Simulation summary

SCAN+rVV10 run on trigonal In2Au3Ni (P-3m1) finished: formation energy per atom = -0.1 eV atom⁻¹
LDA run on Y6SnSiC2 (Fm-3m) finished: formation energy per atom = -0.6 eV atom⁻¹
r2SCAN run on orthorhombic Y2SSe2 (Immm) finished: formation energy per atom = -2.3 eV atom⁻¹
LDA run on rhombohedral ordered Mg0.5Cd0.25Zn0.25O (R-3m) finished: formation energy per atom = -2.4 eV atom⁻¹
r2SCAN run on tetragonal AlRh4Mg2Si (P4/mmm) finished: formation energy per atom = -0.9 eV atom⁻¹
r2SCAN run on trigonal AlLaSi2 (P-3m1) finished: formation energy per atom = -0.6 eV atom⁻¹
vdW-DF run on Cu5SnSi (P4/mmm) finished: formation energy per atom = 0.1 eV atom⁻¹
MACE-MPA-0 (machine-learned potential) run on V3W5 (P4/mmm) finished: formation energy per atom = -0.1 eV atom⁻¹
r2SCAN run on BaMg2SeS2 (Immm) finished: formation energy per atom = -1.9 eV atom⁻¹
PBEsol run on tetragonal HfMgK2Te4 (I-42m) finished: formation energy per atom = -0.9 eV atom⁻¹
PET-OMAD-S (machine-learned potential) run on orthorhombic Zn7Se6Te (Imm2) finished: formation energy per atom = -0.6 eV atom⁻¹
r2SCAN run on cubic AlAuScLi (F-43m) finished: formation energy per atom = -0.7 eV atom⁻¹
PET-OMat-S (machine-learned potential) run on trigonal Ga2Au2YMg (P-3m1) finished: formation energy per atom = -0.6 eV atom⁻¹
SOGGA11 run on Li2CdSnTe4 (I-42m) finished: formation energy per atom = -0.6 eV atom⁻¹
r2SCAN+rVV10 run on trigonal BiMnLaO6 (P312) (remark: not the ground state) finished: formation energy per atom = -2.2 eV atom⁻¹
MS1 run on monoclinic NbBaSbO6 (Cm) (remark: doubtful: it includes the strain energy of another functional's geometry) finished: formation energy per atom = -2.4 eV atom⁻¹
RPA@PBEsol run on CdCoS2 (P-4m2) (remark: not the ground state; doubtful: it includes the strain energy of another functional's geometry) finished: formation energy per atom = -0.3 eV atom⁻¹
AM05 run on monoclinic AuKP2 (Cm) finished: formation energy per atom = -0.3 eV atom⁻¹
r2SCAN run on Ca2TiSnO6 (Fm-3m) finished: formation energy per atom = -2.9 eV atom⁻¹
r2SCAN+D3(BJ)-ATM run on monoclinic ordered Ta0.5Nb0.5Au5 (C2/m) finished: formation energy per atom = 0.1 eV atom⁻¹
PBEsol run on cubic OsBa2H6 (Fm-3m) finished: formation energy per atom = -0.6 eV atom⁻¹
PET-OMat-S (machine-learned potential) run on orthorhombic Ga2In4NPSb4 (Pmm2) finished: formation energy per atom = 0.0 eV atom⁻¹
r2SCAN run on NbMn (Pm-3m) finished: formation energy per atom = 0.0 eV atom⁻¹
PET-MAD-S 1.6 (machine-learned potential) run on cubic Cu3PS4 (P-43m) finished: formation energy per atom = -0.4 eV atom⁻¹
PBEsol run on Ru2IrAg (Pmmm) finished: formation energy per atom = 0.4 eV atom⁻¹
PBEsol run on MgCdO2 (Pmmn) finished: formation energy per atom = -1.9 eV atom⁻¹
r2SCAN run on cubic ZnAuGe (F-43m) finished: formation energy per atom = -0.1 eV atom⁻¹
PBEsol run on InAu2Al (P4/mmm) finished: formation energy per atom = -0.1 eV atom⁻¹
PET-MAD-S 1.6 (machine-learned potential) run on PbFCl-type LaSF finished: formation energy per atom = -3.5 eV atom⁻¹
PET-MAD-S 1.6 (machine-learned potential) run on BaPdAg2 (R-3m) finished: formation energy per atom = -0.3 eV atom⁻¹
MS-B86bl run on orthorhombic ordered Zn0.5Cd0.5Se0.25Te0.75 (Amm2) finished: formation energy per atom = -0.5 eV atom⁻¹
r2SCAN run on Pb3CdSeTe3 (Amm2) finished: formation energy per atom = -0.5 eV atom⁻¹